Computed values

## cubic Cs1 F6 K1 Mg2 (space group Fm-3m)
vdW-DF-C09 results
bulk modulus B: 78 GPa